DFT results

crystal  symmetry  system  functional  remark  result
ferroelectric orthorhombic ZrO2  -  Zr-site Ca (Ca_Zr), 25% Ca doping  TASK  -  total spin magnetic moment of the cell 2 Bohr magnetons; maximum site-projected spin moment 0.584 Bohr magnetons
low quartz (SiO2)  -  Si-site vanadium, 1 of 9 replaced  DFT-r2SCAN  -  total spin magnetic moment of the cell 1 Bohr magnetons; maximum site-projected spin moment 0.791 Bohr magnetons
scheelite-type YVO4  I41/a  Zn substituting for V, 1 in 4  MS2  -  total spin magnetic moment of the cell 3 Bohr magnetons; maximum site-projected spin moment 0.645 Bohr magnetons
Sr2IrCuO6  I4/m  Cd substituting for Cu, 1 in 5  HISS  not the ground state  total spin magnetic moment of the cell 19 Bohr magnetons; maximum site-projected spin moment 1.560 Bohr magnetons
orthorhombic KTaO3  Cmmm, No. 65  neutral vacancy on the Ta sublattice (V_Ta), 40-atom simulation cell  DFT-r2SCAN  -  total spin magnetic moment of the cell 1 Bohr magnetons; maximum site-projected spin moment 0.316 Bohr magnetons
cubic AgTlGeF6  F-43m, No. 216  neutral Ge antisite on the Ag site (Ge_Ag), 36-atom simulation cell  WC  -  total spin magnetic moment of the cell 1 Bohr magnetons; maximum site-projected spin moment 0.263 Bohr magnetons
MgSeO4  Pnma  Br substituting for O (site 3 of 3), 1 in 32  r2SCAN+D4  -  total spin magnetic moment of the cell 1 Bohr magnetons; maximum site-projected spin moment 0.322 Bohr magnetons
D022 VPd3  I4/mmm  In substituting for Pd (site 2 of 2), 1 in 24  DFT-PBEsol  doubtful  total spin magnetic moment of the cell 5.401 Bohr magnetons
BaTl2S2  R-3m  Zn substituting for Tl, 1 in 14  BEEF-vdW  -  total spin magnetic moment of the cell 0.999 Bohr magnetons; maximum site-projected spin moment 0.103 Bohr magnetons
rhombohedral La2OSeF2  R-3m, No. 166  Se-site Bi (Bi_Se), 16.7% Bi doping  r2SCAN+rVV10  -  total spin magnetic moment of the cell 1 Bohr magnetons; maximum site-projected spin moment 0.490 Bohr magnetons
orthorhombic K2CuBr3  Pnma, No. 62  neutral vacancy on the K sublattice (V_K) (7-fold site), 48-atom simulation cell  DFT-r2SCAN  -  total spin magnetic moment of the cell 1 Bohr magnetons; maximum site-projected spin moment 0.125 Bohr magnetons
monoclinic PbZrO3  P21/c, No. 14  O-site P (P_O) (next to 3 Zr), 1 of 24 replaced  r2SCAN+rVV10  -  total spin magnetic moment of the cell 1 Bohr magnetons; maximum site-projected spin moment 0.391 Bohr magnetons
rhombohedral ordered In0.5Ga0.5P0.5As0.5  R3m, No. 160  neutral vacancy on the Ga sublattice (V_Ga) (site 4 of 4), 48-atom simulation cell  vdW-DF-C09  doubtful: the moment doesn't fit the electron count, so bands are partly filled on this k-mesh  total spin magnetic moment of the cell 0.766 Bohr magnetons; maximum site-projected spin moment 0.273 Bohr magnetons
monoclinic SnTi3O7  P21/m, No. 11  Sn-site Tl (Tl_Sn), 1 of 4 replaced  DFT-r2SCAN  -  total spin magnetic moment of the cell 1 Bohr magnetons; maximum site-projected spin moment 0.166 Bohr magnetons
orthorhombic Sn5Si7  Pmm2, No. 25  neutral vacancy on the Si sublattice (V_Si) (site 4 of 7), 24-atom simulation cell  rev-vdW-DF2  -  total spin magnetic moment of the cell 0.001 Bohr magnetons; maximum site-projected spin moment 0.000 Bohr magnetons
Zn2SSe  Pmc21  neutral Zn vacancy (site 1 of 4), 32-atom cell  PBEsol+D3(BJ)  doubtful: the moment doesn't fit the electron count, so bands are partly filled on this k-mesh  total spin magnetic moment of the cell 1.048 Bohr magnetons; maximum site-projected spin moment 0.256 Bohr magnetons